{"formula": "Ag2NiPdF6", "sg": "P-1", "xc": "r2SCAN+U", "effective density of states in the valence band at room temperature [cm⁻³]": 5e+20, "VB1–VB2 splitting in the spin channel of the VBM [eV]": 0.10, "energy spacing ΔE between the α- and β-spin valence-band tops [eV]": 0.00}
{"formula": "CrPa(PO4)2", "sg": "C2/m", "xc": "r2SCAN+U", "effective density of states in the valence band at room temperature [cm⁻³]": 1.7e+21, "VB1–VB2 splitting in the spin channel of the VBM [eV]": 0.68}